Simulation summary

Within LDA on r²SCAN+rVV10 geometries, a wurtzite Al0.67Sc0.33N(0001) capacitor with short-circuited Mo(110) electrodes (8 cation planes thick, ordered alloy with zigzag chains of the rarer cation, bcc Mo strained to fit the film, abrupt single-domain model, with 1 N removed and 1 O added for each outermost cation at its top interface, polarized toward the top interface) (remark: not checked against measurements; includes any change in the interface's reconstruction) is found to have an energy change from the stoichiometric interface (relative to N2 and O2 at 0 K, uncorrected) of -2.77 eV per N replaced.